Simulation summary

HSE06-D3(BJ)//r2SCAN+rVV10 predicts that the reaction N-SiI3* + NH3 → N-SiI2(NH2)* + HI (co-reactant's ligand exchange; following N-H* + SiI4 → N-SiI3* + HI; the grafted Si is bonded to one NH of the surface) on (0001) face of β-Si3N4 bearing 6.0 NH2 and 6.0 NH per 100 Å² (1.50 nm² cell) (remark: r2SCAN+rVV10 missed its lab check on barriers) has an activation barrier (largest rise from a minimum to a saddle) of 0.62 eV, a transition-state energy (relative to the separated reactants) of 0.09 eV, a reverse barrier (from an intermediate) of 0.83 eV and an overall barrier (largest rise from any state to a later one, desorption included) of 1.01 eV.
ωB97M-V//r2SCAN+rVV10 gives the reaction O-Ni(C5H5)* + H2O → O-Ni(OH)* + CpH (co-reactant's ligand exchange; following O-H* + NiCp2 → O-Ni(C5H5)* + CpH; the grafted Ni is bonded to one O of the surface) on α-cristobalite SiO2(101) with 4.9 single silanols per nm² (1.63 nm² cell) (remark: r2SCAN+rVV10 missed its lab check on barriers; a higher saddle may lie on the way) an activation barrier (from the adsorbed state) of 1.45 eV, a transition-state energy (relative to the separated reactants) of 0.61 eV, a reverse barrier (from the adsorbed products) of 0.51 eV and an overall barrier (largest rise from any state to a later one, desorption included) of 1.45 eV.
HSE06-D3(BJ)//r2SCAN+rVV10 with a ωB97M-V cluster correction predicts that the etch step (*Ge)(*GeH)2Ge• + CF4(g) → (*Ge)(*GeH)2GeF + CF3(g) (the dangling bond taking F from CF4) on hydrogen-terminated germanium (110) with one Ge-H bond per top-layer atom (1.36 nm² cell) (remark: r2SCAN+rVV10 missed its lab check on barriers; semilocal DFT tends to lower or remove radicals' barriers) has an activation barrier (from the adsorbed state) of 1.93 eV, a transition-state energy (relative to the separated reactants) of 1.81 eV, a reverse barrier (from the adsorbed products) of 1.18 eV and an overall barrier (largest rise from any state to a later one, desorption included) of 1.93 eV.